Computed values

V_O + H near the interface of amorphous Al₂O₃ on beta-Ga₂O₃(2̄01), 6.0 Å on the β-Ga₂O₃ side of interface 1
functional: HSE06
remark: one site in one model; not checked against measurements
binding energy (positive if bound) relative to interstitial H 4.3 Å into the β-Ga2O3 (Fermi level at the CBM of β-Ga2O3): 1.03 eV